Calculated properties

At the HSE06 level, CoRhNiAg [Cmm2, #35] (remark: doubtful: it includes the strain energy of another functional's geometry) shows a formation energy per atom of 0.16 eV/atom. According to r2SCAN+rVV10, ordered Mo$_{0.5}$W$_{0.5}$Si$_2$ [P4/nmm, #129] (biaxially strained by +2% in the (001) plane) has an average DOS within approximately ±0.4 eV of the Fermi level of 0.096 states/eV per atom. At the vdW-DF2 level, FeCo4Pt6Ni [Pmm2] shows a net magnetization of 1.02 μ_B/atom. At the SevenNet-0 (machine-learned potential) level, Fe$_2$Te$_3$ [R$\bar{3}$, #148] shows a lowest zone-center optical phonon frequency (negative if imaginary) of 57.42 1/cm. At the r²SCAN level, Ga$_2$SSe$_2$ [Cc, #9] shows a formation energy per atom of -0.74 eV/atom. At the SG4 level, MgHfZnCd [I4/mmm] shows an average DOS within approximately ±0.4 eV of the Fermi level of 0.398 states/eV per atom. At the PBEsol level, Pt$_5$Ag$_4$ [I4/mmm, #139] shows a volume of 15.6 Å³/atom. At the r2SCAN+D3(BJ) level, C$_2$H$_6$Hg [P2$_1$/c, #14] (at a pressure of 2 GPa) shows a distance from mercury to the furthest atom in its first coordination sphere of 2.098 Å and a volumetric strain of -13.60 %. At the PET-OMat-S (machine-learned potential) level, CaPdAl$_4$ [Cmcm, #63] shows a compression modulus of 72 GPa. According to PBEsol, PbGe$_3$Te$_4$ [R3m, #160] has a strong optical absorption onset E$_{onset}$ at 10 μm⁻¹ of 0.966 eV, a reflectance at 589 nm of 68.07 %, a real part of the complex refractive index at 589 nm of 4.564, an Im(ñ) at 589 nm of 5.121, a real part of the complex refractive index at 193 nm of 1.024 and an Im(ñ) at 193 nm of 1.903. At the r2SCAN+D4 level, C$_2$CuN$_2$Se$_2$ [C2/m, #12] shows a net magnetization of 0.09 μ_B/atom. According to PBEsol, Pt3PdIn2 [P4/mmm] (remark: doubtful: the cell is unstable against strain in DFT) has a compression modulus of 188 GPa. At the PBEsol level, YIn$_3$C$_3$ [P6$_3$/mmc, #194] shows a density of 6.963 g/cm³, a mean distance to the closest neighbouring atom of 2.304 Å, an a-axis lattice constant of 3.703 Å, a unit-cell parameter c of 18.85 Å and an average nearest-neighbor distance at the 6-coordinate Y site of 2.576 Å. According to PET-OMat-S (machine-learned potential), Rh$_2$Cu$_3$ [R$\bar{3}$m, #166] has a lowest zone-center optical phonon frequency (negative if imaginary) of 68.56 1/cm. According to PET-OMat-S (machine-learned potential), NaLaCu$_2$I$_6$ [R$\bar{3}$, #148] (remark: without LO-TO splitting) has a highest Γ-point phonon frequency of 169 1/cm. At the SOGGA11 level, ordered Sc$_3$Hf$_{0.5}$Zr$_{0.5}$ [Pmm2, #25] (remark: doubtful: it includes the strain energy of another functional's geometry) shows a formation energy per atom of 0.03 eV/atom.